Calculated properties

The band of the wag of SiH2 bonded to two Si (mixed with the twist of SiH2 bonded to two Si; one mode per cell) at the reacting site after the step Si2H6(g) → Si2H5* + H* (at the two atoms of one dimer (bare Si and bare Si)) on pristine Si(001)(2×1) (lateral cell size 2.4 nm²) was studied in r²SCAN+rVV10 (remark: the product may have lower forms), where its share of the named motion in the band equals 50 %.
Within r²SCAN+rVV10, the band of the bend of OH bonded to Si (mixed with the Si-O stretch of OH bonded to Si; the lower in wavenumber of 2 such; 4 modes per cell) at the reacting site before the step O-H* + SiMe3Cl → O-SiMe2Cl* + CH4 on α-cristobalite SiO2(101) slab bearing 4.9 single silanols (≡Si-OH) per square nanometer of surface (lateral cell size 1.6 nm²) is found to have a share of the named motion in the band of 63 %.
Within r²SCAN+rVV10, the band of the rock of CH3 bonded to Si (mixed with the antisymmetric Si-C stretch of CH3 bonded to Si; the 4th highest in wavenumber of 4 such; one mode per cell) at the reacting site after the step N-H* + SiMe3(NMe2) → N-SiMe2(NMe2)* + CH4 on NH2/NH-terminated β-Si3N4(0001) (6.0 NH2 nm⁻², 6.0 NH nm⁻²) (lateral cell size 1.5 nm²) (remark: the product may have lower forms) is found to have a share of the named motion in the band of 50 %.
Within r²SCAN+rVV10, the band of the rock of CH3 bonded to C (mixed with the twist of CH2 bonded to C and Zn; wag of CH2 bonded to C and Zn; the lower in wavenumber of 2 such; 2 modes per cell) at the reacting site after the step O-H* + ZnEt2 → O-ZnEt* + C2H6 on hydroxylated m-HfO2(-111) with 2.3 terminal and 2.3 bridging OH groups per nm² (lateral cell size 1.3 nm²) (remark: the product may have lower forms) is found to have a share of the named motion in the band of 54 %.